## Y5Ga3 (P4/ncc)
r²SCAN results
free-carrier plasma energy without interband screening: 1.66 eV
lowest unscreened intraband plasma energy over electric-field directions: 1.47 eV
lowest volume plasmon energy E_p: 13.34 eV
localized surface plasmon resonance quality factor −ε_1/ε_2 at 633 nm: 0.58
solar-weighted absorptance of an optically thick sample: 45 %
visible light transmittance of a 10 nm film: 44 %

## RhPd₂Cu (R3m, rhombohedral)
r²SCAN results
free-carrier plasma energy without interband screening: 6.19 eV
lowest unscreened intraband plasma energy over electric-field directions: 5.55 eV
lowest volume plasmon energy E_p: 8.48 eV
localized surface plasmon resonance quality factor −ε_1/ε_2 at 633 nm: 0.61
solar-weighted absorptance of an optically thick sample: 27 %
visible light transmittance of a 10 nm film: 18 %

## La2CoPd3Ge4 (P4mm)
r²SCAN results
free-carrier plasma energy without interband screening: 3.90 eV
lowest unscreened intraband plasma energy over electric-field directions: 2.27 eV
lowest volume plasmon energy E_p: 14.36 eV
localized surface plasmon resonance quality factor −ε_1/ε_2 at 633 nm: 0.09
solar-weighted absorptance of an optically thick sample: 43 %
visible light transmittance of a 10 nm film: 37 %

## HfTaMoIr (F4̄3m, cubic)
r²SCAN results
free-carrier plasma energy without interband screening: 3.14 eV
lowest volume plasmon energy E_p: 15.10 eV
solar-weighted absorptance of an optically thick sample: 43 %
visible light transmittance of a 10 nm film: 16 %
⟨ε_2^inter⟩ (800–2500 nm): 31

## Ni₂Zn₃ (P4/mmm, tetragonal)
r²SCAN results
free-carrier plasma energy without interband screening: 5.69 eV
lowest unscreened intraband plasma energy over electric-field directions: 5.11 eV
lowest volume plasmon energy E_p: 13.71 eV
localized surface plasmon resonance quality factor −ε_1/ε_2 at 633 nm: 0.58
solar-weighted absorptance of an optically thick sample: 34 %
visible light transmittance of a 10 nm film: 33 %

## ZnIn₄Ga (I422, tetragonal)
r²SCAN results
free-carrier plasma energy without interband screening: 8.42 eV
lowest volume plasmon energy E_p: 11.51 eV
localized surface plasmon resonance quality factor −ε_1/ε_2 at 633 nm: 2.3
solar-weighted absorptance of an optically thick sample: 10 %
visible light transmittance of a 10 nm film: 12 %
spectral width of the hyperbolic regime: 0.00 eV

## Sr₃Ag₂Sb₃ (Cmcm, orthorhombic)
r²SCAN+rVV10 results
free-carrier plasma energy without interband screening: 1.87 eV
lowest unscreened intraband plasma energy over electric-field directions: 1.53 eV
lowest volume plasmon energy E_p: 12.27 eV
solar-weighted absorptance of an optically thick sample: 62 %
visible light transmittance of a 10 nm film: 40 %
spectral width of the hyperbolic regime: 0.09 eV

## Y₆Te₂Se (C2/m, monoclinic)
r²SCAN+rVV10 results
free-carrier plasma energy without interband screening: 2.11 eV
lowest unscreened intraband plasma energy over electric-field directions: 1.47 eV
lowest volume plasmon energy E_p: 14.43 eV
localized surface plasmon resonance quality factor −ε_1/ε_2 at 633 nm: 0.00
solar-weighted absorptance of an optically thick sample: 51 %
visible light transmittance of a 10 nm film: 36 %